Task: estimate the HSE06@PBE result for cadmium diphosphide (CdP$_2$) in I4$_1$22.
Answer: theoretical band gap 1.28 eV
When CdP2 (phase not stated) is measured, the band gap is 2.02 eV.

Q: What does DFT (PBEsol) give for a (11$\bar{2}$0) slab of AsGa$_3$PSb in P3m1 (film thickness 6.1 Å)?
A: The theoretical band gap is 0.16 eV.

Q: What does HSE06@PBE give for BiSbS3 in R3m?
A: The theoretical band gap is 0.81 eV.

Task: estimate the DFT (PBEsol) result for a (001) slab of Al$_4$O$_8$Si in C2/m (film thickness 22.1 Å).
Answer: theoretical band gap 2.66 eV
Experiment gives bulk Al4O8Si (mullite, Pbam) a band gap of 7.7 eV (single crystal, electron energy loss).

Q: What does DFT (PBE) give for a (001) slab of Cu$_2$Ni in Immm (film thickness 11.2 Å)?
A: The theoretical band gap is 0.00 eV.

Q: What does DFT-LDA give for the (11-20) surface of Ge5Si2C in P3m1 (7.5 Å film)?
A: The theoretical band gap is 0.42 eV.

Task: estimate the HSE06@PBE result for a (110) slab of sinoite (disilicon dinitride oxide) (film thickness 14.2 Å).
Answer: theoretical band gap 5.18 eV

Q: What does GW (G0W0@PBE) give for AlGaInN$_3$ in P2$_1$?
A: The theoretical band gap is 2.89 eV.

Q: What does PBE+D3(BJ) give for Be2PI in R3m?
A: The theoretical band gap is 1.15 eV.

Task: estimate the HSE03 result for tetragonal scheelite bismuth orthovanadate.
Answer: theoretical band gap 3.00 eV

Q: What does optB86b-vdW give for LaNiBP in P4/nmm?
A: The theoretical band gap is 0.00 eV.

Q: What does MS2 give for O$_8$SnTi$_3$ in P3m1?
A: The theoretical band gap is 3.94 eV.